NaLiS2(010) (C2/m) (11.4 Å film) was studied in r²SCAN, where its electron affinity (EA) equals 3.54 eV.

W3MoO8 (Imm2) was studied in r²SCAN, where its hole effective mass (harmonic mean over directions) equals 0.494 m_e.

Within MACE-MPA-0+D3(BJ) (machine-learned potential), the (11-20) surface of TiSiC2 (P3m1) (9.7 Å film) is found to have a γ_surf of 2.37 J m-2.

A neutral aluminum-on-germanium antisite in LaAlGe (I4_1md) (30-atom cell, from the pure elements) was studied in MACE-MPA-0 (machine-learned potential), where its defect formation energy equals 0.61 eV.

PbGeBr2I2 (P2/m) was studied in PET-OMat-S (machine-learned potential) (remark: doubtful: it includes the strain energy of another functional's geometry), where its ΔHf equals -0.74 eV atom⁻¹.

CuAgAl2S2Se2 (P1) was studied in PET-OMAD-S+D3(BJ) (machine-learned potential), where its ΔHf equals -0.66 eV atom⁻¹.

Within SevenNet-l3i5 (machine-learned potential), a nickel-for-copper substitution in L12-ordered Au3Cu (1 in 8) is found to have a substitutional energy of 0.46 eV.

B1 CsCl(110) (14.6 Å film) was studied in GGA-PBEsol, where its theoretical minimum vertical band gap equals 4.341 eV. Measurements on bulk CsCl (Pm-3m) find a band gap of 8.2 eV.